Within LAK on r2SCAN geometries, a Ga atom (neighbours O at 1.82, 1.84 and 1.85 Å; nearest metal In at 2.96 Å; 2.19 Å from the defect) at an O vacancy with one H 4.0 Å away (charge 0; as H on metal; the missing O was bonded to 2 In and 2 Ga; the metals nearest to the vacant site are In at 1.7 Å, Zn at 1.8 Å, Ga at 2.2 Å, Ga at 3.2 Å and Ga at 3.6 Å) in amorphous mixed oxide of indium, gallium and zinc in the atomic proportions 2:3:1 (remark: a learned potential made the glass; it may ionize in a larger cell; this form is never the stable one in HSE06) is found to have an atomic s spin population ρ<sub>s</sub> in the PAW sphere of 0.033 electrons, a p-orbital spin population in the atom's PAW sphere of 0.054 electrons and a d component of the site-projected spin magnetisation (PAW sphere) of 0.020 electrons.

An H atom (neighbours Zn at 1.75 Å (which has 3 O), Zn at 1.76 Å (3 O), In at 2.33 Å (6 O); nearest O at 2.69 and 2.70 Å) at an O vacancy holding one H (charge 0; as H on metal; the missing O was bonded to 1 In and 3 Zn; nearest metals Zn at 1.8 Å, Zn at 1.9 Å, In at 2.1 Å, Zn at 2.3 Å and Zn at 3.4 Å) in a-InGaZnO<sub>4</sub> (low density, 4.75 g/cc) was studied in r2SCAN meta-GGA (remark: a learned potential made the glass; this form is never the stable one in HSE06), where its atomic s spin population ρ<sub>s</sub> in the PAW sphere equals 0.003 electrons.

An H atom (neighbours Ga at 1.57 Å (which has 4 O); nearest O at 2.45 and 2.49 Å) at an O vacancy with one H 2.9 Å away (charge 0; as H on metal; the missing O was bonded to 3 Ga; the metals nearest to the vacant site are Ga at 1.7 Å, Ga at 1.8 Å, Ga at 2.2 Å, Ga at 3.4 Å and Ga at 3.4 Å) in a-GaZnO (Ga:Zn = 5:1) was studied in r2SCAN meta-GGA (remark: a learned potential made the glass; this form is never the stable one in HSE06), where its atomic s spin population ρ<sub>s</sub> in the PAW sphere equals 0.004 electrons.

Within LAK on r2SCAN geometries, an H atom (neighbours In at 1.93 Å (which has 5 O), In at 2.05 Å (4 O); nearest O at 2.56 and 2.58 Å) at an O vacancy with one H 2.2 Å away (charge 0; as H on metal; the missing O was bonded to 2 In and 1 Ga; the metals nearest to the vacant site are Ga at 1.7 Å, In at 2.0 Å, In at 2.4 Å, Ga at 3.4 Å and Zn at 3.5 Å) in amorphous mixed oxide of indium, gallium and zinc in the atomic proportions 3:1:2 (remark: a learned potential made the glass; this form is never the stable one in HSE06) is found to have an atomic s spin population ρ<sub>s</sub> in the PAW sphere of 0.029 electrons.

A Ga atom (neighbours O at 1.84, 1.86 and 1.86 Å; nearest metal Ga at 2.66 Å; 1.75 Å from the defect) with the most spin in its sphere at an O vacancy with one H 3.0 Å away (charge 0; as a hydroxyl; the missing O was bonded to 1 In and 2 Ga; the metals nearest to the vacant site are Ga at 1.4 Å, In at 1.7 Å, Ga at 1.7 Å, Ga at 3.3 Å and Ga at 3.4 Å) in amorphous mixed oxide of indium, gallium and zinc in the atomic proportions 1:4:1 was studied in HSE06 on r2SCAN geometries (remark: a learned potential made the glass; it may ionize in a larger cell), where its atomic s spin population ρ<sub>s</sub> in the PAW sphere equals 0.096 electrons, its p-orbital spin population in the atom's PAW sphere equals 0.076 electrons and its d component of the site-projected spin magnetisation (PAW sphere) equals 0.008 electrons.

An O atom (neighbours Ga at 1.91 Å (which has 3 O), Zn at 1.93 Å (4 O), Zn at 2.00 Å (4 O), Zn at 2.00 Å (4 O); 3.81 Å from the defect) at an O vacancy holding one H (charge 0; as H on metal; the missing O was bonded to 1 In, 1 Ga and 1 Zn; nearest metals Ga at 2.1 Å, Zn at 2.2 Å, In at 2.2 Å, Zn at 3.3 Å and Zn at 3.5 Å) in amorphous mixed oxide of indium, gallium and zinc in the atomic proportions 1:3:6 was studied in r2SCAN meta-GGA (remark: a learned potential made the glass; it may ionize in a larger cell; this form is never the stable one in HSE06), where its atomic s spin population ρ<sub>s</sub> in the PAW sphere equals 0.008 electrons and its p-orbital spin population in the atom's PAW sphere equals 0.044 electrons.

An O atom (neighbours Ga at 1.87 Å (which has 3 O), Zn at 1.95 Å (4 O), Zn at 1.95 Å (4 O); 3.22 Å from the defect) at an O vacancy with one H 2.5 Å away (charge 0; as H on metal; the missing O was bonded to 1 In, 1 Ga and 2 Zn; the metals nearest to the vacant site are Ga at 1.8 Å, Zn at 2.1 Å, In at 2.4 Å, Zn at 2.5 Å and Ga at 3.3 Å) in amorphous mixed oxide of indium, gallium and zinc in the atomic proportions 1:1:4 was studied in r2SCAN meta-GGA (remark: a learned potential made the glass; this form is never the stable one in HSE06), where its atomic s spin population ρ<sub>s</sub> in the PAW sphere equals 0.006 electrons and its p-orbital spin population in the atom's PAW sphere equals 0.067 electrons.

An In atom (neighbours O at 2.09, 2.14, 2.14, 2.18, 2.19 and 2.47 Å; nearest metal In at 3.24 Å; 4.74 Å from the defect) at an O vacancy with one H 3.4 Å away (charge 0; as H on metal; the missing O was bonded to 2 In and 1 Ga; the metals nearest to the vacant site are In at 2.0 Å, In at 2.1 Å, In at 3.4 Å, In at 3.5 Å and In at 3.7 Å) in amorphous In-Ga oxide (In:Ga = 3:1) was studied in LAK on r2SCAN geometries (remark: a learned potential made the glass; this form is never the stable one in HSE06), where its atomic s spin population ρ<sub>s</sub> in the PAW sphere equals 0.002 electrons, its p-orbital spin population in the atom's PAW sphere equals 0.001 electrons and its d component of the site-projected spin magnetisation (PAW sphere) equals 0.001 electrons.